According to r²SCAN+rVV10, MnTl₃Br₅ in C2/c has a maximum on-site magnetic moment of 4.50 μB, a spontaneous magnetization of 0.00 T and a lowest energy among non-FM spin configurations, referenced to FM of -10 meV per magnetic atom.